Calculations on SnGe2SiSeS7 (P1) with LAK (remark: doubtful) yield an electron band mass of 1.31 m0.
With r2SCAN meta-GGA, we obtain for a substitutional In impurity at the Sn site in stannite MgCu2SnSe4 (1 in 4) a cell length a of 5.779 Å, a c of 11.49 Å, an average of the 4 shortest interatomic distances from the doping site of 2.596 Å and a ΔV/V (per-atom volumes) of -0.078 %.
Calculations on the (001) surface of TiPd8 (I4/mmm) (7.7 Å film) with MACE-MPA-0 (machine-learned potential) yield a surface energy of 1.7 J/m².
Calculations on neutral antisite P on the Ge sublattice in Ca2GeP2 (#36) (30-atom cell, from the pure elements) with r2SCAN meta-GGA yield a formation energy of 0.6 eV.
With r2SCAN meta-GGA, we obtain for La2Pt3AgGe4 (#115) a density of states within about 0.4 eV of the Fermi energy of 0.433 states/eV per atom.
Calculations on Co substituting for Se (site 1 of 3) in HfSe3 (P21/m) (1 in 24) with r2SCAN+rVV10 (remark: doubtful) yield a substitution energy of 1.0 eV.
Calculations on a neutral vacant In site in Sr5Ag2In (#69) (32-atom cell, from the pure elements) with HSE06 hybrid DFT (remark: doubtful: it includes the strain energy of another functional's geometry) yield a formation energy of 1.6 eV.
Calculations on CoNiAs (#62) with v2-sregTM yield a theoretical band gap Eg of 0.0 eV.
Calculations on a substitutional Re impurity at the Ru site in rutile RuO2 (1 in 8) with DFT-LDA yield a density of states within about 0.4 eV of the Fermi energy of 0.737 states/eV per atom, a total spin moment ms of the cell of 0.000 Bohr magnetons and a maximum local spin moment of 0.000 Bohr magnetons.
Calculations on a substitutional Sn impurity at the Ti site in C15 TiCr2 (1 in 8) with HSE06 hybrid DFT yield a substitution energy of 0.4 eV.
With BEEF-vdW, we obtain for BaLaNiRuO6 (#82) a maximum local spin moment of 1.965 Bohr magnetons.
Calculations on neutral antisite Al on the Nb sublattice (site 4 of 5) in TiNb12Al3 (#47) (32-atom cell) with r2SCAN+D3(BJ) yield a density of states within about 0.4 eV of the Fermi energy of 0.954 states/eV per atom.
Calculations on a substitutional Sn impurity at the Al site (site 1 of 2) in ordered Ga0.25Al0.75P (#25) (1 in 12) with vdW-DF3-opt2 (remark: doubtful: it includes the strain energy of another functional's geometry) yield a substitution energy of 2.2 eV.
Calculations on a neutral vacant P site (next to 3 Al and 1 Ga) in In2GaAl3P6 (#6) (24-atom cell, from the pure elements) with r2SCAN+rVV10 yield a formation energy of 4.4 eV.
Calculations on a (101)-oriented MnAl surface (#123) (6.4 Å film) with HSE06 hybrid DFT yield a total magnetic moment per atom of 1.8 μB per atom.
With HISS, we obtain for CdSn3Te4 (P4/mmm) a density of states within about 0.2 eV of the Fermi energy of 0.081 states/eV per atom.